Calculated properties

DFT-HSE06 predicts that In(Mg) (site 1 of 2) in rhombohedral Mg2 Mn1 O6 Pb1 in R3 (1 of 8 replaced) has a calculated max. energy gap near EF of 2.099 eV, a calculated E_LUMO − E_HOMO of 0.000 eV and a largest atomic spin magnetic moment of 3.162 μB. HSEsol gives the (0001) surface of MnPt3 in P63/mmc (6.8 Å film) (remark: doubtful) a work function of 5.40 eV. DFT-r2SCAN gives the (100) surface of BaCoNiP2 in I-4m2 (3.8 Å film) a surface energy σ of 0.99 J/m². DFT-HSE06 gives the (100) surface of orthorhombic LaVO3 (thickness t = 5.5 Å) (remark: not the ground state; doubtful: it includes the strain energy of another functional's geometry) a surface energy σ of 1.33 J/m². DFT-r2SCAN predicts that N(O) (4-fold site) in orthorhombic Ca1 Cu2 O3 in Pmmn (1 of 24 replaced) has a substitution energy of 4.07 eV. DFT-r2SCAN predicts that neutral V(In) (site 2 of 5) in monoclinic As2 Ga1 In5 Sb4 in Pm (cell size N_atoms = 24) has a near-Fermi-level density of states (DOS, window half-width ≈ 0.4 eV) of 0.405 states/eV per atom. DFT (LDA) gives neutral V(Sb) (site 5 of 5) in trigonal Ga4 In2 P1 Sb5 in P3m1 (cell size N_atoms = 48) (remark: doubtful) a total magnetization of the cell of 0.000 μB and a largest atomic spin magnetic moment of 0.000 μB. GAM predicts that Au(Pt) in tetragonal Ba1 N1 Pt1 in P42/mmc (1 of 8 replaced) has a substitution energy of 1.35 eV. r2SCAN+D3(BJ)-ATM gives the (110) surface of tetragonal La1 Pd1 Si1 in I41md (thickness t = 12.0 Å) a calculated bandgap of 0.00 eV. DFT-r2SCAN predicts that the (100) surface of tetragonal Rh2 Sn1 Y1 in I4/mmm (thickness t = 8.9 Å) has a work function of 3.58 eV. DFT-HSE06 gives the (111) surface of Rh3Ni in Pm-3m (10.7 Å film) (remark: doubtful: it includes the strain energy of another functional's geometry) a surface energy σ of 1.69 J/m². DFT-HSE06 predicts that tetragonal Fe4 Ru1 Ti5 in P4/mmm has a near-Fermi-level density of states (DOS, window half-width ≈ 0.4 eV) of 0.147 states/eV per atom.